Simulation summary

## Pt12AuSb3 (P4/mmm), Fe substituting for Pt (site 1 of 5), 1 in 24
r²SCAN+rVV10 results
remark: doubtful: it includes the strain energy of another functional's geometry
substitution energy E_sub: -0.5 eV

## HfTe (P4/nmm)
BEEF-vdW results
density of states N(E) averaged over approximately EF ± 0.4 eV: 0.713 states/eV per atom
VRH shear modulus G: 28.06 GPa
Hill-averaged Young's modulus: 69.23 GPa
second-order elastic constant C11: 132.7 GPa
second-order elastic constant C12: 82.42 GPa
second-order elastic constant C13: 15.53 GPa

## Co2P2O7 (P2_1/c)
HISS results
remark: not the ground state
net spin moment: 0.5 μ_B/atom

## NaLi2AcP2 (P-3m1), Sr substituting for Ac, 25% Sr
r2SCAN results
cell length a: 4.397 Å
lattice parameter c: 7.228 Å
average bond length at the dopant site (6 nearest neighbors): 3.193 Å
change in cell volume per atom: -0.638 %

## Sc3RhNi2(101) (P4/mmm), 9.0-Å-thick slab
SCAN+rVV10 results
remark: doubtful
density of states N(E) averaged over approximately EF ± 0.2 eV: 0.619 states/eV per atom

## In2Al2PAs3 (P-4m2), S replacing P (S_P), 1 out of 4
HSE06 results
calculated maximum gap around the Fermi energy: 1.373 eV
calculated electronic gap between occupied and empty levels: 0.000 eV

## Ni7Sn8 (P2/m), neutral Ni vacancy (V_Ni) (site 1 of 5), Ni-rich limit, 30-atom supercell
r2SCAN results
defect formation enthalpy ΔHf: 0.4 eV

## LaCrCl2F4 (I4/mmm)
PBEsol results
remark: doubtful: the cell and its end members may not have kept one structure
mixing energy relative to LaCrF6 and LaCrCl6 in the Fm-3m structure: -3.123 meV/atom

## triclinic Fe₂B₂O₅ (P1̄), Zn at the B position (site 1 of 2), substitution level 1/8
PBEsol results
cell length a: 3.074 Å
lattice constant b: 6.406 Å
lattice parameter c: 9.189 Å
average bond length at the dopant site (3 nearest neighbors): 1.831 Å
change in cell volume per atom: 3.551 %

## Ge5Si4C (Imm2), neutral antisite Si on the Ge sublattice (Si_Ge) (site 2 of 5), 50-atom supercell
PBEsol results
density of states N(E) averaged over approximately EF ± 0.4 eV: 0.099 states/eV per atom

## SrNi2Al9 (P6/mmm), neutral Al vacancy (2-fold site), 24-atom cell, from the pure elements
HSE06 results
remark: doubtful: it includes the strain energy of another functional's geometry
defect formation enthalpy ΔHf: 0.8 eV

## zircon-type NdCrO4(110), 5.1-Å-thick slab
PBEsol+DMFT results
largest screened d-shell local moment in the paramagnetic phase: 0.953 μB
largest instantaneous d-shell magnetic moment: 1.780 μB
mass enhancement m*/m: 2.766

## Zr2GaC(11-20) (R3m), 6.6-Å-thick slab
HISS results
remark: doubtful: it includes the strain energy of another functional's geometry
surface energy: 2.1 J m⁻²

## BaMgAu (P4/nmm)
r²SCAN+SOC results
average volume per atom: 30 Å³/atom

## U2Pd2In(100) (P4/mbm), 3.7-Å-thick slab
SOGGA results
remark: doubtful: it includes the strain energy of another functional's geometry
surface energy: 1.7 J m⁻²

## MgB2F8 (C2/m)
LDA results
electron effective mass m*: 0.75 m0